At the DSH level, V_Zn⁰ (site 6 of 7) in trigonal CdZn₇O₈ in P3m1, trigonal (cell size N_atoms = 64) shows a computed width of the largest electronic gap close to E_F of 0.989 eV, a computed energy gap between occupied and unoccupied states of 0.851 eV, a net spin magnetization integrated over the cell of 2 μ_B and a max. atomic spin moment m_s of 0.551 μ_B.